Simulation summary

Hf2 Nb3 Te4 (Cm)
functional: PBEsol
⟨dNN⟩ (Hf site, 7-fold coordination): 2.886 Å